Task: estimate the HSE06 result for As on Si's site next to S on Si's site in diamond cubic Si [Fd-3m] (in its lowest form at each charge).
Answer: Fermi level above EV at which the stable charge state changes between +1 and 0, for a hydrostatic volume change of -1.5% 1.033 eV, Fermi level above EV at which the stable charge state changes between +1 and 0, for a hydrostatic volume change of +1.5% 1.059 eV, charge transition level ε(+1/0) relative to the VBM at -2% biaxial strain in the (001) plane, most favorable defect orientation 0.873 eV, ε(+1/0) − E_VBM for the lowest-energy orientation under [110] uniaxial stress at -1% strain 0.972 eV and ε(+1/0) − E_VBM for the lowest-energy orientation under [110] uniaxial stress at +1% strain 1.030 eV

Task: estimate the HSE06 result for the O vacancy neighboring Ti at the Hf position (V(O)–Ti(Hf)) in orthorhombic HfO₂ [Pca2₁] (charge +1, spin 1/2, on the O site with 4 Hf at a mean 2.18 Å, about C1 symmetry, nucleus: Ti with 6 O at 1.91 to 2.30 Å, part of the defect and with the most spin) (remark: transition-metal guests' couplings missed their lab check; much of the isotropic part may be the PAW potential's error; the electron may be partly the host's own; the orbital term is left out, and may be large).
Answer: ⁴⁷Ti Fermi contact term a_iso 27.2 MHz

Task: estimate the rev-vdW-DF2 result for Si2H6 adsorbed on Si-terminated CoSi2(111) precovered with 2.7 Me-amd per nm² (1.49 nm² cell, Me-amd: N,N'-dimethylacetamidinate) (remark: the layer has a lower arrangement that the search missed).
Answer: adsorbate net charge from Bader charge analysis -0.01 e, adsorbate-induced work function change 0.23 eV and highest unscaled harmonic adsorbate frequency ω_max 2158 cm-1

Task: estimate the r2SCAN+rVV10 result for Cl diffusion along the coincidence interface of Ir(111) with two sheets of graphene (13:16 surface unit cell match, twist angle 13.9°, graphene strain -0.5% and -0.5%) (remark: the same calculation in r2SCAN missed its lab check; an idealized interface).
Answer: [1̄01] diffusion activation energy, migration plus any defect formation 0.65 eV, [12̄1] diffusion activation energy, migration plus any defect formation 0.65 eV, activation energy in the easiest direction minus the bulk value -2.65 eV and difference between grain-boundary and bulk activation energies plus segregation energy (lowest-barrier direction) -7.13 eV

Q: What does r2SCAN+rVV10 give for the band of the twist of NH2 bonded to Al and Hf (mixed with the wag of NH2 bonded to Al and Hf; one mode per cell) at the reacting site before the step N-H* + N-Hf(NH2)3* → (N)2Hf(NH2)2* + NH3 (earlier: HfCl4 binds at N-H and loses Cl as HCl, then NH3 replaces the grafted group's Cl with NH2, releasing HCl (three times)) on AlN(10-10), with one NH2 on each top Al and one H on each top N (0.9 nm² cell) (remark: not checked against measurements)?
A: The per-cell infrared absorption intensity for light polarized normal to the surface is 27 km/mol.

Task: estimate the rev-vdW-DF2 result for the reaction SiH₄* → SiH₃* + H* on Si-terminated NbSi₂(101̄2) precovered with 3.9 N(CH₃)₂ per nm² (in-plane cell area 1.53 nm²) (remark: this method missed its lab check on clean surfaces' barriers; the layer rearranges into a higher form than its reference, and a lower one may exist; it may split as it lands).
Answer: activation energy from the adsorbed reactant 0.00 eV

Q: What does G0W0@ωB97X-D3(BJ)//ωB97X-D3(BJ) give for gaseous HfCl2(NMe2) (name: dichloro(dimethylamido)hafnium) (remark: not checked against measurements)?
A: The IE of occupied level 1, numbered from the top with degenerate levels merged is 7.0 eV, the IE of occupied level 2, numbered from the top with degenerate levels merged is 9.3 eV, the IE of occupied level 3, numbered from the top with degenerate levels merged is 11.6 eV, the IE of occupied level 4, numbered from the top with degenerate levels merged is 11.9 eV, the IE of occupied level 5, numbered from the top with degenerate levels merged is 12.0 eV and the IE of occupied level 6, numbered from the top with degenerate levels merged is 12.5 eV.

Task: estimate the harmonic transition-state theory on RPBE//rev-vdW-DF2 result for the reaction Ti(CH3CH(CH3)O)4* → Ti(CH3CH(CH3)O)3* + CH3CH(CH3)O* on Si-terminated C54-TiSi2(111) precovered with 3.3 N(CH3)2 per nm² (in-plane cell area 1.82 nm²) (remark: only an estimate, as no saddle converged; may be too fast, as any rise to the separated fragments isn't counted; the reactant is unbound in this method, so this means little).
Answer: log10 k_fwd (s⁻¹) at 200 °C -17.1, log10 k_fwd (s⁻¹) at 300 °C -12.3 and log10 k_fwd (s⁻¹) at 400 °C -8.9

Task: estimate the RPBE result for Ru at the coincidence interface of Rh(111) with TiN(001) (one solute atom per 1.00 nm², matched at 16:11 surface cells, rotated by 4.3°, TiN strained by 2.4% and -0.8%) (remark: the same calculation in r2SCAN missed its lab check; an idealized interface, with no sites tried inside the TiN).
Answer: free-surface minus interface segregation energy per solute atom (Rice-Wang, negative = embrittling), with the solute on the Rh fracture surface -0.09 eV

Q: What does harmonic transition-state theory on rev-vdW-DF2 give for the reaction HI* → H* + I* on Ru(0001) precovered with 6.9 Cl per nm² (1.02 nm² cell) (remark: this method missed its lab check on clean surfaces' barriers; any barrier to entering the layer is left out)?
A: The log10 of the probability of reaction per impinging gas molecule at 300 °C, provided the layer does not block it is -1.1.

Q: What does r2SCAN+rVV10 give for the etch step (*Si)2SiCl2 + Cl2(g) → (*Si)SiCl3 + *SiCl (Cl2 breaking the Si-Si back bond; once the site has reacted with 1 Cl2) on Si₀.₅Ge₀.₅(100)-(2×1):Cl (one Cl per dimer atom) (Si site, nearest neighbors before the step: Cl 2.04 Å, Cl 2.06 Å, Si 2.33 Å, Si 2.33 Å, bond broken: 2.33 Å, cell area: 1.22 nm²) (remark: not checked against measurements; includes the strain of a crowded layer; one random arrangement of the alloy)?
A: The E_ads of the reactant (negative if bound) is -0.21 eV and the ΔE (separated reactants → product) is -2.73 eV.

Q: What does r2SCAN ΔSCF give for an interstitial Li atom neighboring Na at the Zn position (Liᵢ–Na(Zn)) in wurtzite ZnO [P6₃mc] (charge 0, atom: Li with 3 O at 1.87 to 1.94 Å, 1 Na at 2.41 Å and 5 Zn at 2.43 to 2.52 Å, part of the defect) (remark: such values missed their lab check, which had only other elements)?
A: The Li 1s binding energy minus that of lithium substituting for zinc in charge state -1 is 2.02 eV, the initial-state contribution to the Li 1s core-level shift relative to substitutional Li on the Zn site in charge state -1 is 2.42 eV and the final-state contribution to the Li 1s core-level shift relative to Li on the Zn site in charge state -1 is -0.40 eV.

Task: estimate the HSE06 on r2SCAN geometries result for a Zn atom (bonded to 5 O; 3.33 Å from the defect) at two interstitial H from a split H2 (charge 0; as one H on metal and a hydroxyl; the metals nearest to either H are Zn at 1.7 Å, Zn at 1.7 Å, Zn at 2.3 Å, Zn at 2.4 Å and Zn at 2.6 Å) in amorphous In-Zn oxide (In:Zn = 1:5) (remark: such values missed their lab check; a learned potential made the glass).
Answer: electric quadrupole interaction constant C_Q(⁶⁷Zn) 25.9 MHz

Task: estimate the HSE06 on r2SCAN geometries result for an H atom (of a hydroxyl; nearest O at 0.983 and 1.90 Å; its O has Ga at 1.94 Å (which has 5 O), In at 2.26 Å (4 O), In at 2.50 Å (6 O)) at interstitial H (charge -1; as a hydroxyl; nearest metals Ga at 2.5 Å, In at 2.7 Å, In at 2.8 Å, In at 3.0 Å and In at 3.1 Å) in amorphous indium-gallium oxide (2:1 In:Ga) (remark: such values missed their lab check, which had only other elements; a learned potential made the glass; it may ionize in a larger cell; metals trap two of the electrons, and in HSE06 such forms are almost never as stable as charge +1; includes a lasting rearrangement of the glass).
Answer: NQCC C_Q for ²H 0.240 MHz and η (EFG) 0.02

Task: estimate the PBEsol at r2SCAN's lattice result for Be on Ga's site next to a vacancy of O in β-Ga2O3 [C2/m] (charge +1, at a 4-fold site of Ga and a 3-fold site of O, Cs symmetry, local vibrational mode: the 2nd highest of 2) (remark: its lab check passed, but had no case like this).
Answer: harmonic wavenumber 901 cm-1

Q: What does r2SCAN give for Pd grain-boundary diffusion in fcc Rh along the Σ5 (310)[001] symmetric tilt boundary (remark: this method missed its lab check)?
A: The excess energy of Pd on a substitutional site over the most favorable Pd configuration there is 0.00 eV, the excess energy of the Pd_Rh–V_Rh defect complex over the most favorable Pd state there is 1.29 eV and the ΔE of the Pd interstitial or interstitialcy vs. the most stable Pd configuration there is 1.09 eV.